Computed values

| Formula | Space group | System | Method | Remark | Result |
|---|---|---|---|---|---|
| zinc-blende gallium phosphide | F$\bar{4}$3m, cubic | Zn–Cd complex (ZnGa–CdGa), net charge -1, electron spin 1/2, roughly Cs local symmetry | r²SCAN on HSE06 geometries | - | total net spin on cadmium atoms 0.04 electrons; total net spin on gallium atoms 0.05 electrons; total net spin on phosphorus atoms 0.88 electrons; total net spin on zinc atoms 0.03 electrons |
| alpha-gallium nitride | - | Ga–Cd complex (Ga$_{\mathrm{i}}$–Cd$_{\mathrm{Ga}}$), net charge +1, electron spin 1/2, roughly Cs local symmetry | DD-PBE0 on HSE06 geometries | this charge is never the stable one | total net spin on cadmium atoms 0.02 electrons; total net spin on gallium atoms 0.41 electrons; total net spin on nitrogen atoms 0.57 electrons |